First-principles data

- MoTa₂ (space group No. 123): DFT-r2SCAN Ta 5d contribution to N(EF) in states per eV per Ta atom 0.71, Mo 4d contribution to N(EF) in states per eV per Mo atom 0.76
- MoO₇Te₂ (space group No. 14): DFT-r2SCAN formation energy -1.47 eV atom⁻¹